## ZrTiO4 in Pmma, (100) surface, 5.8 Å film
DFT-PBEsol results
average nearest-neighbor distance: 1.914 Å
film thickness t from the outermost nuclear positions: 4.969 Å
shortest interatomic distance: 1.790 Å